We ran r²SCAN on Sc6Te2W [P-62m] and found that its σ_abs/V for a small spherical nanoparticle in water at λ = 400–700 nm is 18 μm²/μm³ and its σ_abs/V for a small spherical nanoparticle in water at λ = 700–1350 nm is 5.0 μm²/μm³. We ran r²SCAN on GeInPd [F-43m] and found that its σ_abs/V for a small spherical nanoparticle in water at λ = 400–700 nm is 11 μm²/μm³ and its σ_abs/V for a small spherical nanoparticle in water at λ = 700–1350 nm is 6.8 μm²/μm³. When Al3HfRu4 [Pmmm] is calculated with r²SCAN, the σ_abs/V for a small spherical nanoparticle in water at λ = 400–700 nm is 14 μm²/μm³ and the σ_abs/V for a small spherical nanoparticle in water at λ = 700–1350 nm is 9.8 μm²/μm³. We ran r²SCAN on BiZr2 [C2/m] and found that its σ_abs/V for a small spherical nanoparticle in water at λ = 400–700 nm is 11 μm²/μm³ and its σ_abs/V for a small spherical nanoparticle in water at λ = 700–1350 nm is 3.7 μm²/μm³. We ran r²SCAN on Ge2MoPt2Si [Pmc2_1] and found that its σ_abs/V for a small spherical nanoparticle in water at λ = 400–700 nm is 9.1 μm²/μm³ and its σ_abs/V for a small spherical nanoparticle in water at λ = 700–1350 nm is 3.8 μm²/μm³. When GaGeSr [P-6m2] is calculated with r²SCAN, the σ_abs/V for a small spherical nanoparticle in water at λ = 400–700 nm is 13 μm²/μm³ and the σ_abs/V for a small spherical nanoparticle in water at λ = 700–1350 nm is 13 μm²/μm³. When CoLa2NRh [P4/mmm] is calculated with r²SCAN, the σ_abs/V for a small spherical nanoparticle in water at λ = 400–700 nm is 18 μm²/μm³ and the σ_abs/V for a small spherical nanoparticle in water at λ = 700–1350 nm is 5.0 μm²/μm³. We ran r2SCAN+rVV10 on AgInS2 [Pmn2_1] and found that its σ_abs/V for a small spherical nanoparticle in water at λ = 400–700 nm is 8.0 μm²/μm³ and its σ_abs/V for a small spherical nanoparticle in water at λ = 700–1350 nm is 3.0 μm²/μm³. When MoNi2P4W [P-6m2] is calculated with r²SCAN, the σ_abs/V for a small spherical nanoparticle in water at λ = 400–700 nm is 10 μm²/μm³ and the σ_abs/V for a small spherical nanoparticle in water at λ = 700–1350 nm is 5.3 μm²/μm³. When MoFeIr2 [I4/mmm] is calculated with r²SCAN, the σ_abs/V for a small spherical nanoparticle in water at λ = 400–700 nm is 7.1 μm²/μm³ and the σ_abs/V for a small spherical nanoparticle in water at λ = 700–1350 nm is 3.7 μm²/μm³. When Ge2Ni4Sr [I4/mcm] is calculated with r²SCAN, the σ_abs/V for a small spherical nanoparticle in water at λ = 400–700 nm is 23 μm²/μm³ and the σ_abs/V for a small spherical nanoparticle in water at λ = 700–1350 nm is 6.7 μm²/μm³. When IrMg2Pd [P4/mmm] is calculated with r²SCAN, the σ_abs/V for a small spherical nanoparticle in water at λ = 400–700 nm is 21 μm²/μm³ and the σ_abs/V for a small spherical nanoparticle in water at λ = 700–1350 nm is 5.6 μm²/μm³.